Calculated properties

Crystal & Symmetry & Functional & Result \\
\hline
V2Pd9Sn & P4/mmm & DFT-r2SCAN & field gradient Vzz (V) -2.52 ×10²¹ V/m²; field gradient's asymmetry (V) 0.00; quadrupole coupling size (V) 3.17 MHz; highest NQR line (V) 0.679 MHz; field gradient Vzz (Sn) 0.86 ×10²¹ V/m²; field gradient's asymmetry (Sn) 0.00 \\
NH4Eu(SO4)2 & P21/c & r2SCAN+rVV10 & field gradient Vzz (N) 0.40 ×10²¹ V/m²; field gradient's asymmetry (N) 0.76; quadrupole coupling size (N) 0.196 MHz; highest NQR line (N) 0.184 MHz \\
NaZnMoO4(OH) & Pnma & DFT-r2SCAN & field gradient Vzz (H) 3.66 ×10²¹ V/m²; field gradient's asymmetry (H) 0.04; quadrupole coupling size (H) 0.253 MHz; highest NQR line (H) 0.192 MHz \\
Tl2CaCl4 & Pbca & r2SCAN+rVV10 & field gradient Vzz (Tl) 1.94 ×10²¹ V/m²; field gradient's asymmetry (Tl) 0.62; field gradient Vzz (Ca) 0.69 ×10²¹ V/m²; field gradient's asymmetry (Ca) 0.30; quadrupole coupling size (Ca) 0.676 MHz; highest NQR line (Ca) 0.143 MHz \\
FeNp2N3 & Immm & DFT-r2SCAN & field gradient Vzz (Fe) 0.89 ×10²¹ V/m²; field gradient's asymmetry (Fe) 0.17 \\
TeSO4 & Cc & DFT-r2SCAN & field gradient Vzz (Te) -48.9 ×10²¹ V/m²; field gradient's asymmetry (Te) 0.13; field gradient Vzz (S) -22.1 ×10²¹ V/m²; field gradient's asymmetry (S) 0.29; quadrupole coupling size (S) 37.2 MHz; highest NQR line (S) 18.8 MHz \\
C10H11N3O2S & Cc & r2SCAN+rVV10 & field gradient Vzz (S) -25.2 ×10²¹ V/m²; field gradient's asymmetry (S) 0.64; quadrupole coupling size (S) 42.2 MHz; highest NQR line (S) 22.5 MHz \\
CsGdMgSe3 & Cmcm & r2SCAN+rVV10 & field gradient Vzz (Cs) 4.98 ×10²¹ V/m²; field gradient's asymmetry (Cs) 0.03; quadrupole coupling size (Cs) 0.413 MHz; highest NQR line (Cs) 0.089 MHz; field gradient Vzz (Gd) 7.90 ×10²¹ V/m²; field gradient's asymmetry (Gd) 0.48 \\